DFT results

[r²SCAN+SOC] GaTa4GeC2 (space group P-6m2), (11-20) surface, t_film = 7.9 Å: electron work function = 4.1 eV
[DFT-r2SCAN] Zn4Ni2Y (space group P4_2/mnm), (001) surface, t_film = 8.0 Å: electron work function = 4.2 eV
[DFT-PBEsol] L12 Pd3Fe (space group Pm-3m), (311) surface, t_film = 4.6 Å: electron work function = 4.9 eV
[SOGGA] SrPtIn (space group P-62m), (10-10) surface, 13.1 Å film: electron work function = 2.5 eV